First-principles data

CsRb<sub>2</sub>CdF<sub>5</sub> (space group Immm, #71) by DFT-r2SCAN -> E above hull 3 meV atom⁻¹, cohesive energy of the solid 3.64 eV atom⁻¹, density 4.52 g/cm3
La<sub>2</sub>Pd<sub>5</sub>Ge (space group I4mm, #107) by DFT-r2SCAN -> second-order elastic constant C<sub>11</sub> 104 GPa, second-order elastic constant C<sub>12</sub> 101 GPa, second-order elastic constant C<sub>13</sub> 46.4 GPa, second-order elastic constant C<sub>33</sub> 112 GPa, second-order elastic constant C<sub>44</sub> 15.7 GPa, second-order elastic constant C<sub>66</sub> 28.1 GPa